Compound; Symmetry; Method; Remark; net magnetization [μB per atom]
Ca3 O4 Sr1; #12; r²SCAN; -; 0.00
Mo13 Nb3; #221; r²SCAN; -; 0.00
Cd4 Mg1 S5; #156; r²SCAN; -; 0.00
Cu16 La7 O32 Zn1; #1; HSE06; the magnetic order is undecided; 0.12
Al2 N4 Sr3; #52; r2SCAN+rVV10; -; 0.00
Mo1 S24 Sc23 Se24; #1; r²SCAN; the magnetic order is undecided; 0.04
Ni1 Rh1 Sn4; #123; r²SCAN; -; 0.00
Mg1 O5 V2; #63; r2SCAN+rVV10; -; 0.00
Cd1 O4 Zn3; #156; HSE06; -; 0.00
Ba4Co3O10; Cmce; r²SCAN; the magnetic order is undecided; 0.00
Hg8 O16 Sn1 Zn7; #12; r2SCANh; -; 0.00
B2 Mg1 O6 Sr2; #12; r²SCAN; -; 0.00
P7 Ru12 Th2; #174; r²SCAN; -; 0.00
Cu1 Ti3; #123; r²SCAN; -; 0.00
Hf1 N4 Ta1 Ti3; #8; r²SCAN; -; 0.00
Pd2 Si2 Y1; #139; r2SCAN+rVV10; -; 0.00